{"compound": "N2O adsorbed on the Mo(110) surface with 2.3 preadsorbed EtCp ligands per nm²", "system": "cell cross-section 1.75 nm^2", "method": "rev-vdW-DF2", "remark": "an adsorbed state may be short-lived; it may split as it lands", "shortest bond from adsorbate N to surface Mo [Å]": 2.04, "shortest bond from adsorbate O to surface Mo [Å]": 2.01, "N-N bond length within the adsorbate [Å]": 1.35, "N-O bond length within the adsorbate [Å]": 1.47}